DFT results

| formula | space group | system | functional | remark | result |
|---|---|---|---|---|---|
| MgCaSb$_2$ | No. 59 | (100) face, 10.9 Å thick | vdW-DF-cx | - | work function φ 3.8 eV |
| InAlGe$_2$O$_7$ | No. 74 | - | DFT-HSE06 | - | calculated E$_{gap}$ 3.6 eV |
| RhCuLaGe$_2$ | No. 119 | - | DFT-r2SCAN | - | electronic density of states near the Fermi level (within about 0.2 eV) 0.661 states/eV per atom |
| BiLaCa$_2$O$_6$ | No. 148 | (11-20) face, 9.0 Å thick | HISS+SOC | - | ionisation energy 6.9 eV |
| CoRuTa$_2$Si$_2$ | No. 166 | (11-20) face, 5.9 Å thick | DFT-PBEsol | - | work function φ 4.5 eV |
| ThBaCs$_2$S$_4$ | No. 10 | $\mathrm{As_{S}}$ (next to 1 Th), 25% As substitution | DFT-r2SCAN | doubtful: the moment doesn't fit the electron count, so bands are partly filled on this k-mesh | calculated largest gap near E$_F$ 0.913 eV; calculated energy gap between occupied and unoccupied states 0.000 eV |
| InVTi | No. 107 | - | DFT-r2SCAN | - | volume 18 Å³ per atom |
| Zn$_2$CdMgTe$_4$ | No. 6 | $\mathrm{V_{Zn}}^{0}$ (site 1 of 2), 32-atom simulation cell | DFT-PBEsol | doubtful: the moment doesn't fit the electron count, so bands are partly filled on this k-mesh | calculated largest gap near E$_F$ 1.155 eV; calculated energy gap between occupied and unoccupied states 0.000 eV |
| Mg5Zn3 | C2/m | Ga substituting for Zn (next to 8 Mg and 4 Zn), 1 in 12 | DFT-HSE06 | - | electronic density of states near the Fermi level (within about 0.4 eV) 0.291 states/eV per atom |
| In3Ga2As4Sb | Cm | (010) surface, 4.2 Å film | HISS | - | calculated E$_{gap}$ 2.3 eV |
| monoclinic Lu2O3 | C2/m | P substituting for O (site 2 of 5), 1 in 18 | DFT-PBEsol | - | substitution energy E$_{sub}$ 7.5 eV |
| InCuHf$_2$ | No. 139 | - | PET-OMat-S (machine-learned potential) | - | lowest zone-center optical phonon frequency (negative if imaginary) 91.94 cm-1 |